Calculated properties

orthorhombic Ni₂W(110) surface (space group Immm), film thickness 4.2 Å | GGA-PBEsol | DOS within ~0.2 eV of E_F 1.017 states/eV per atom
TaMo2S3Se3 (space group Cm), neutral Ta-on-Mo antisite (next to 1 S and 5 Se), 27-atom cell | r²SCAN+D3(BJ) | avg. 1NN radial relaxation around the defect (+ outward, − inward) 0.032 Å | maximum host-atom displacement 0.042 Å
TiNbWAl5 (space group P4/mmm), Ga substituting for Al (next to 6 Al, 2 Nb, 2 Ti and 2 W), 1 in 20 | HSE | DOS within ~0.4 eV of E_F 0.387 states/eV per atom
U2Pt2In (space group P4/mbm), (100) surface, 3.8 Å film | HSE (remark: not the ground state) | magnetization M 1.15 μ_B/atom